DFT results

Formula, Space group, Case, Functional, Remark, Result
TaTi₃N, Pm3̄m, -, HSE06, -, calculated band gap 0.00 eV
(100) Pt₄Ru₅ surface, I4/mmm, 8.1 Å film, HISS, -, calculated band gap 0.00 eV
Zn₄Cd₃O₇, Cm, "Cu replacing Zn (site 3 of 4), 1 in 12", r2SCAN, -, net spin moment of the cell 1.08 μB; largest spin moment on one atom 0.662 μB
Fe₄TaSc, F4̄3m, "neutral Ta antisite on the Sc site, 24-atom cell", r2SCAN, -, density of states within about 0.4 eV of the Fermi level 0.625 states/eV per atom; spin polarisation near the Fermi level 10.50 %; net spin moment of the cell 30.07 μB; largest spin moment on one atom 2.458 μB
In₃Ag₃Mg, R3̄, -, PET-OMAD-S (machine-learned potential), -, lowest optical phonon at the zone centre (negative if imaginary) 39.01 cm⁻¹
Sn6Te4S5, P1, -, LDA, doubtful: it includes the strain energy of another functional's geometry, formation energy -0.37 eV per atom
NiRb₂S₂, Immm, -, MACE-MPA-0+D3(BJ) (machine-learned potential), -, bulk modulus 38 GPa
(010) Nb₂HfP surface, Cmcm, 9.8 Å film, r2SCAN, -, work function 3.76 eV
Ag₂TeS₂Se, Cmc2₁, -, PET-OMAD-S (machine-learned potential), -, shear modulus (Hill average) 5.96 GPa; Young's modulus (Hill average) 17.04 GPa; Poisson's ratio (Hill average) 0.431; longitudinal speed of sound in a polycrystal 3.055 km/s; transverse speed of sound in a polycrystal 1.066 km/s; elastic Debye temperature 122.3 K
SnCuPdPt, I4̄m2, "Au replacing Pt, 1 in 8", r2SCAN, -, lattice constant a 4.074 Å; lattice constant c 7.487 Å; mean distance from the doped site to its 12 nearest neighbours 2.824 Å; change in volume per atom 0.731 %
PtSrO₃, R3̄, -, r2SCAN, -, volume 14.1 Å³ per atom
ZnCd3Ga2N2O4, P1, -, HSE06, -, formation energy -0.97 eV per atom